DFT results

When Gd3SbO3 (space group C2/m) is calculated with DFT-r2SCAN, the mass per unit volume is 7.89 g/cm^3, the energy above the convex hull of competing phases is 13 meV per atom and the cohesive energy is 6.34 eV per atom.